Hf<sub>6</sub>ZrNbN<sub>8</sub> (space group C2, #5) was studied in OFR2 (remark: doubtful: it includes the strain energy of another functional's geometry), where its energy of mixing from Hf3NbN4 and Hf3ZrN4 in the C2/c structure equals -1.022 meV/atom.